Computed values

We ran DFT (PBEsol) on orthorhombic ordered K2LiAl0.5Ga0.5P2 (I222, no. 23) (under 4 GPa) and found that its effective mass of electrons is 0.77 m_0.

We ran GLLB-SC on orthorhombic Al3N2As (Cmc2_1, no. 36) ((001) in-plane biaxial strain of +2.25%) and found that its effective mass of electrons is 0.37 m_0.